intermetallic HfPt2Ga (#194), (11-20) biaxial strain, ε = -0.75% by r2SCAN meta-GGA (remark: without LO-TO splitting) → highest-frequency Γ mode without LO–TO splitting 230 cm⁻¹
scandium niobium oxide ScNbO4 (#12) by r2SCAN meta-GGA (remark: without LO-TO splitting) → highest-frequency Γ mode without LO–TO splitting 865 cm⁻¹
GeSb2Se4 (#166), pressurized to 0.5 GPa by rVV10 (remark: without LO-TO splitting) → highest-frequency Γ mode without LO–TO splitting 194 cm⁻¹
tantalum oxide Ta2O5 (#65), (010) biaxial strain, ε = +1.6% by DFT (PBEsol) (remark: without LO-TO splitting) → highest-frequency Γ mode without LO–TO splitting 844 cm⁻¹
B4PAsSb2 (Pmm2) by SevenNet-l3i5 (machine-learned potential) (remark: without LO-TO splitting) → highest-frequency Γ mode without LO–TO splitting 678 cm⁻¹
lanthanum magnesium zinc nitride La2MgZnN (#123) by r2SCAN meta-GGA (remark: without LO-TO splitting) → highest-frequency Γ mode without LO–TO splitting 519 cm⁻¹
Mn2IrGe (P4/mmm) by r2SCAN meta-GGA (remark: without LO-TO splitting) → highest-frequency Γ mode without LO–TO splitting 280 cm⁻¹
chalcopyrite CdGeP2, -3% (110) biaxial strain, out-of-plane dimension fixed by HSE06 hybrid DFT (remark: without LO-TO splitting) → highest-frequency Γ mode without LO–TO splitting 427 cm⁻¹